## BaSiSe3 in C2/m
PBEsol+D3(BJ) results
remark: doubtful: it includes the strain energy of another functional's geometry
energy of formation: -1.1 eV per atom

## Ti5Al6 in Cmmm
MACE-MPA-0 (machine-learned potential) results
energy of formation: -0.4 eV per atom